Cu3K2O12Se4 (P-1), temperature: 300 by r2SCAN+U (remark: without scattering by spins) → largest principal value of the r2SCAN+U BTE lattice thermal conductivity tensor at 300 K 1.13 W/mK, directionally averaged isotopically pure lattice thermal conductivity κ_lat at 300 K from the Boltzmann transport equation with r²SCAN+U 0.78 W/mK, a-axis lattice thermal conductivity κ_lat at 300 K (r2SCAN+U, phonon BTE) 0.76 W/mK, b-axis lattice thermal conductivity κl at T = 300 K from Boltzmann transport theory at the r²SCAN+U level 0.84 W/mK, c-axis lattice thermal conductivity at 300 K from the Boltzmann transport equation with r2SCAN+U 0.49 W/mK
CuInTeS (I212121) by r2SCAN+rVV10 → magnetic moment per atom 0.00 Bohr magnetons per atom
Ag4CdSn (Amm2) by PBEsol → volume per atom 18.2 Å³/atom
Be6O8Si (Cmc21) by r²SCAN → G 130 GPa, Young modulus 316 GPa